Simulation summary

Calculations on ZrN (P-62m) with r2SCAN+rVV10 yield a DOS within ~0.2 eV of EF of 0.661 states/eV per atom.

Calculations on Zr2TiC (P-6m2) with r2SCAN yield a DOS within ~0.2 eV of EF of 0.575 states/eV per atom.

With HSE06, we obtain for CaZn2Al2 (P4/nmm, no. 129) (remark: doubtful) a DOS within ~0.2 eV of EF of 0.291 states/eV per atom.

Calculations on TiTa3Nb2C3 (P3m1, no. 156) with LDA yield a DOS within ~0.2 eV of EF of 0.547 states/eV per atom.

With HSE06, we obtain for YZnSn2 (P4/nmm, no. 129) a DOS within ~0.2 eV of EF of 0.357 states/eV per atom.

Calculations on MnCoNiIn (F-43m, no. 216) with LDA yield a DOS within ~0.2 eV of EF of 0.688 states/eV per atom, a ⟨vF⟩ of 3.479 10⁵ m/s, a spin polarization near the Fermi level of -26.11 % and a largest local spin magnetic moment μ_spin of 3.098 Bohr magnetons.

With optB88-vdW, we obtain for OsOI2 (Immm, no. 71) a DOS within ~0.2 eV of EF of 0.375 states/eV per atom and a ⟨vF⟩ of 5.737 10⁵ m/s.

With r2SCAN, we obtain for Sn2GePb5 (R3m) a DOS within ~0.2 eV of EF of 0.232 states/eV per atom.

With GW (G₀W₀@PBEsol), we obtain for CsCl-type MnRh (+2.4% biaxial strain in the (110) plane) a DOS within ~0.2 eV of EF of 0.882 states/eV per atom and a spin polarization near the Fermi level of 78.61 %.

Calculations on Heusler ScCu2In (Fm-3m, no. 225) with HSE06 yield a DOS within ~0.2 eV of EF of 0.281 states/eV per atom and a ⟨vF⟩ of 7.569 10⁵ m/s.

With WC, we obtain for LaIr2Ga2 (I4/mmm, no. 139) a DOS within ~0.2 eV of EF of 0.457 states/eV per atom.

With HISS, we obtain for Pd2Zn3 (R-3m) a DOS within ~0.2 eV of EF of 0.147 states/eV per atom.

Calculations on Ti5In (P-62m) with MGGAC yield a DOS within ~0.2 eV of EF of 0.719 states/eV per atom.

Calculations on ordered Ta0.5Nb0.5V2 (F-43m, no. 216) with MS2 (remark: doubtful: the average over energy may be far from the value at the Fermi level itself, and can even change the other way) yield a DOS within ~0.2 eV of EF of 1.518 states/eV per atom.

Calculations on TiNb2V (F-43m, no. 216) with HSE06 yield a DOS within ~0.2 eV of EF of 1.472 states/eV per atom and a ⟨vF⟩ of 4.329 10⁵ m/s.

With LDA (VWN), we obtain for Ag5Al3 (Cmmm, no. 65) a DOS within ~0.2 eV of EF of 0.224 states/eV per atom.

Calculations on La2Cu (I4/mcm, no. 140) with HSE06 yield a DOS within ~0.2 eV of EF of 1.032 states/eV per atom, a polycrystalline shear modulus in the Voigt-Reuss-Hill approximation of 5.24 GPa, a VRH Young's modulus of 14.96 GPa, a c11 of 54.16 GPa, a c12 of 37.73 GPa and a c13 of 31.14 GPa.

With PBEsol, we obtain for CaCo2Si2 (I4/mmm, no. 139) (-2.4% biaxial strain in the (001) plane) a DOS within ~0.2 eV of EF of 0.411 states/eV per atom, a strain energy per atom of 14.72 meV atom⁻¹ and an average in-plane stress (σxx + σyy)/2 (tensile > 0) of -6.826 GPa.

With HISS, we obtain for ZrTiBSe (P-6m2, no. 187) (on the lattice of ZrTiCSe) a DOS within ~0.2 eV of EF of 0.357 states/eV per atom.

Calculations on W4Cu3 (P6/mmm) with LAK yield a DOS within ~0.2 eV of EF of 0.766 states/eV per atom.

Calculations on Ba2WO4 (I4/mmm, no. 139) with r2SCAN yield a DOS within ~0.2 eV of EF of 0.350 states/eV per atom, a polycrystalline shear modulus in the Voigt-Reuss-Hill approximation of 61.31 GPa, a VRH Young's modulus of 159.9 GPa, a c11 of 282.0 GPa, a c12 of 84.83 GPa and a c13 of 77.61 GPa.

With r2SCAN-L, we obtain for HfGaAl2 (I4/mmm, no. 139) a DOS within ~0.2 eV of EF of 0.284 states/eV per atom and a ⟨vF⟩ of 7.367 10⁵ m/s.

With AM05, we obtain for HfMn3P2 (I4mm) (on the lattice of HfTi3P2) a DOS within ~0.2 eV of EF of 0.578 states/eV per atom, a spin polarization near the Fermi level of 2.06 % and a largest local spin magnetic moment μ_spin of 3.333 Bohr magnetons.

With HSE06, we obtain for AuInAg (R-3m) a DOS within ~0.2 eV of EF of 0.313 states/eV per atom.